TiNbCSi [No. 160], at p = 2.5 GPa by DFT (PBE) → calculated bandgap 0.00 eV
tin molybdenum sulfide SnMoS₄ [No. 156], at p = 8 GPa by AM05 → calculated bandgap 0.00 eV
hafnium chloronitride [No. 166], +2.4% (0001) biaxial strain, out-of-plane dimension fixed by PBEsol0 → calculated bandgap 3.96 eV; vs observed: unstrained HfNCl (β, R-3m): band gap 3.5 eV (indirect, approximate)
Mn₆In₂CN [No. 123], -1.5% (001) biaxial strain, out-of-plane dimension fixed by DFT (PBEsol) → calculated bandgap 0.00 eV
Zn2AsBr [R3m] by LDA (VWN) → calculated bandgap 0.00 eV
LaGa2 [P6/mmm], on the lattice of YGa2 by PW91 → calculated bandgap 0.00 eV
LiNaClBr [No. 160], +3% (0001) biaxial strain, out-of-plane dimension fixed by PBE0@PBE → calculated bandgap 6.28 eV
gallium aluminum arsenide Ga₄Al₃As₇ [No. 8] by PBE+D3 → calculated bandgap 1.38 eV